Computed values

1. Ag2InGaO4 (P-3m1): ensemble Monte Carlo (on r²SCAN's valleys corrected by HSE06) electron mobility along the field by Monte Carlo at 600 K 110 cm²/(V s), mean energy of electrons at 100 kV/cm and 600 K 0.113 eV, mean velocity of electrons over their first 50 nm at 100 kV/cm and 600 K 0.87 10⁷ cm/s, drift velocity of electrons at 100 kV/cm and 600 K 0.95 10⁷ cm/s
2. Ga2SbP (I-42d), bands: hse06, direction: fastest, kelvin: 600, field: 100, length: 50: ensemble Monte Carlo (on r²SCAN's valleys corrected by HSE06) electron mobility along the field by Monte Carlo at 600 K 280 cm²/(V s)